HISS predicts that oxygen interstitial near the heterointerface of an amorphous Al2O3 film on amorphous SiO2 (2.0 Å from interface 1 in a-Al2O3, bonded to 3 Al for q = +2 and to 4 Al for q = -2) (remark: one site in one model; includes a wider rearrangement of the stack; the defect moves or rebonds away from this site; not converged with the cell's size; an unsure charge correction; the same calculation in HSE06 missed its lab check) has a transition level above valence band of amorphous Al2O3 (+1/-2) of 1.88 eV.
HSE06 on r²SCAN geometries gives an O atom (bonded to 2 In and 3 Zn; 3.83 Å from the defect) at interstitial H (charge -1; as a hydroxyl; nearest metals Zn at 2.3 Å, Zn at 2.3 Å, Zn at 2.6 Å, In at 2.6 Å and In at 2.6 Å) in indium zinc oxide (amorphous, 1 In per 5 Zn) (remark: such values missed their lab check; a learned potential made the glass; metals trap two of the electrons, and in HSE06 such forms are almost never as stable as charge +1) a quadrupole coupling C_Q of ¹⁷O of 2.35 MHz.
optB86b-vdW on r²SCAN geometries gives Rh migration by the vacancy mechanism in TaSi2 in P6222 (on Si's site, paired with a vacancy of Si, rich limits set by the pure elements or spontaneous vacancies, ignoring other compounds) (remark: the same calculation in r2SCAN missed its lab check; diffusion in real samples may be far faster) an activation energy of diffusion with equilibrium vacancies (Ta-rich) of 1.90 eV and an activation energy of diffusion with equilibrium vacancies (Si-rich) of 2.58 eV.
a mean-field microkinetic model on rev-vdW-DF2 (worse than guessing on published processes) predicts that Cu on Cu(111) by thermal ALD, Cu(P(CH3)3)(acac)/Al(CH3)3 (doses: 10 Pa for 2 s then 100 Pa for 10 s, with 5 s purges, acac: acetylacetonate) (remark: this model missed its lab check; the model has no sink for the precursor's carbon, so any that stays limits growth; self-limited growth, with solid C favoured; growth that counts as self-limited may still rise with the dose) has a net Cu growth per cycle (200 °C) of 0.29 atoms/nm².
rev-vdW-DF2 predicts that Sc in place of one W atom 1.5 Å below the W(100) surface (remark: this method missed its lab check on pure metals) has a substitution energy (Sc taken from solid Sc, W returned to solid W) of 0.48 eV and a segregation energy (from the like site 4.6 Å deep, negative if this site is favored) of -0.13 eV.
ωB97M-V//ωB97X-D3(BJ) gives the gas-phase ligand exchange TiH(N(CH3)2)2Cl + SiH4 → TiH2(N(CH3)2)2 + SiH3Cl (remark: not checked against measurements) a reaction enthalpy at 298 K of 125.3 kJ/mol, a Gibbs energy of reaction at 100 °C and 1 bar of 118.4 kJ/mol, a Gibbs energy of reaction at 200 °C and 1 bar of 116.5 kJ/mol, a Gibbs energy of reaction at 300 °C and 1 bar of 114.4 kJ/mol and a Gibbs energy of reaction at 400 °C and 1 bar of 112.4 kJ/mol.
r²SCAN on HSE06 geometries predicts that Rh in an interstitial position (Rh_i) in β-silicon nitride (charge +2, spin 1/2, about Ci symmetry, nucleus: N with 3 Si at 1.78 to 1.80 Å and 1 Rh at 2.29 Å, 2.29 Å from the atom with the most spin, mean of 2 alike, the lower in isotropic coupling's size of 2 such) has a net spin on the atom (in its Voronoi cell) of 0.002 electrons.
r²SCAN+rVV10 gives polar orthorhombic (Pca21) Hf0.5Zr0.5O2 with Y on 6.25% of the cation sites and Ta on 6.25% of the cation sites ((001) film at -2% biaxial strain, one quasi-random Hf14Zr14Y2Ta2O64 cell, uniform polarization reversal with the polar and spacer layers swapping roles) (remark: not checked against measurements) a switching barrier of 56.6 meV per formula unit, an energy of the reversed state relative to the start, with the dopants left in place of -2.4 meV per formula unit and a spontaneous polarization (half the charge switched along c) of 59.6 μC/cm².
r²SCAN on r²SCAN+rVV10 geometries predicts that a surface Hf atom (bonded to 6 O, and to Cl of the adsorbate; 1.9 Å below the adsorbate-free surface's top heavy atom; one of 2 alike) beside intact adsorbed SnCl4 on OH-terminated m-HfO2(-111) (terminal OH: 2.3 nm⁻², bridging OH: 2.3 nm⁻²) (coverage = 0.76/nm2) (remark: a bond of the surface opens) has a Bader charge of Hf (ground state) of 2.63 e, a Bader charge of Hf (with the core hole, counting its charge) of 2.76 e and a range of the initial-state Hf 4f7/2 shifts over the like atoms (highest less lowest) of 0.22 eV.
TASK gives an H interstitial defect near the Al2O3–Al0.25Ga0.75N(0001) interface (N-face (000-1) Al0.25Ga0.75N/amorphous Al2O3 interface 2, 2.1 Å on the a-Al2O3 side, bonded to 1 O in charge state +1, to 2 Al in charge state -1) (remark: one site in one model; one charge is only metastable; the same calculation in HSE06 missed its lab check) a transition level above valence band of Al0.25Ga0.75N (+1/0) of 3.94 eV.
PBEsol on rescaled r²SCAN geometries predicts that N at a vacancy trap on the Mo sublattice of dimolybdenum carbide (Mo2C) in Pbcn (remark: not checked against measurements; the lowest interstitial has a host atom off its site, which may take a high barrier to reach; in the undisturbed crystal it would dissolve less, bind to vacancies more strongly and perhaps move faster) has a log10 of the vacancies per host atom needed to trap half of the N (100 °C) of -13.8, a log10 of the vacancies per host atom needed to trap half of the N (400 °C) of -7.7 and a log10 of the vacancies per host atom needed to trap half of the N (800 °C) of -4.8.
r²SCAN+rVV10 gives the band of the rock of CH3 bonded to O (6 modes per cell) at the reacting site after the step Hf-O-H* + Ti(OMe)4 → Hf-O-Ti(OMe)3* + MeOH (earlier: HfCl4 binds at O-H and loses Cl as HCl, then H2O replaces the grafted group's Cl with OH, releasing HCl (three times)) on hydroxylated (101) face of α-cristobalite SiO2 with 4.9 OH nm⁻² present as single silanols (1.6 nm² per periodic cell) (remark: not checked against measurements; the product may have lower forms) an infrared intensity (per cell, field normal to the surface) of 24 km/mol.